First-principles data

Rb2OSeCl4 [Cmcm] by r2SCAN+rVV10 -> net magnetic moment 0.0 μB per atom
cubic Ba₂EuSbO₆ [Fm3̄m, #225] by r²SCAN -> net magnetic moment 0.6 μB per atom
MgZnBe4N4 [P2/m] by HSEsol -> net magnetic moment 0.0 μB per atom
tetragonal TlBa₂NbO₆ [P4mm, #99] by HSE -> net magnetic moment 0.0 μB per atom
tetragonal LaCoPH [P4/nmm, #129] by r²SCAN (remark: the magnetic order is undecided) -> net magnetic moment 0.2 μB per atom
monoclinic Sc₃CNF₂ [P2₁/m, #11] by r2SCAN+rVV10 -> net magnetic moment 0.0 μB per atom
Ni4TeSe3 [Pmm2] by r²SCAN -> net magnetic moment 0.0 μB per atom
triclinic La(SO₄)I [P1̄, #2] by BEEF-vdW -> net magnetic moment 0.0 μB per atom
LiCoSO3F3 [P-1] by r2SCAN+U -> net magnetic moment 0.0 μB per atom
tetragonal ZrTa₂V₆ [I4₁/amd, #141] by r²SCAN -> net magnetic moment 0.0 μB per atom
orthorhombic Li₃FeO₄ [Pmn2₁, #31] by GGA-PBE -> net magnetic moment 0.0 μB per atom
orthorhombic sodium zirconium chloride [Pnnm, #58] by GGA-PBE -> net magnetic moment 0.0 μB per atom
Li5PdSb2 [Pn-3m] by r²SCAN -> net magnetic moment 0.0 μB per atom
tetragonal Y₂MgNi₂ [P4/mbm, #127] by r2SCAN+rVV10 -> net magnetic moment 0.0 μB per atom
tetragonal BaLa₂Mn₄Si₄ [I4/mmm, #139] by r²SCAN -> net magnetic moment 0.0 μB per atom
cubic BaCoAl₈ [Fm3̄m, #225] by GGA-PBE -> net magnetic moment 0.0 μB per atom
orthorhombic SrTiF₅ [P2₁2₁2₁, #19] by r²SCAN (remark: the magnetic order is undecided) -> net magnetic moment 0.1 μB per atom
orthorhombic Tl₂Pt₃Se₄ [Immm, #71] by r2SCAN+rVV10 -> net magnetic moment 0.0 μB per atom
rhombohedral Ca₄VO₅ [R3̄m, #166] by r2SCAN+U -> net magnetic moment 0.0 μB per atom
monoclinic Na₂MnS₃ [C2/m, #12] by r²SCAN -> net magnetic moment 0.0 μB per atom
orthorhombic Ac₂Cu₂O₅ [Cmcm, #63] by r²SCAN -> net magnetic moment 0.0 μB per atom
orthorhombic Pd₂AgSn₆ [Immm, #71] by r²SCAN -> net magnetic moment 0.0 μB per atom
monoclinic Pb₂YRuO₆ [C2/m, #12] by r²SCAN -> net magnetic moment 0.0 μB per atom
AlB2-type uranium diboride by r²SCAN (remark: the magnetic order is undecided) -> net magnetic moment 0.4 μB per atom